DFT results

Ti5AlPb2 [I4/mcm], (100) surface, 10.6 Å film by LDA -> near-Fermi-level density of states (DOS, window half-width ≈ 0.2 eV) 1.401 states/eV per atom
PdCs2H2 [I4/mmm, tetragonal], substitutional Rb impurity at the Cs site (Rb_{Cs}), 1 of 10 replaced by r2SCAN+D3(BJ)+SOC (remark: doubtful: it includes the strain energy of another functional's geometry) -> substitution energy E_sub 0.07 eV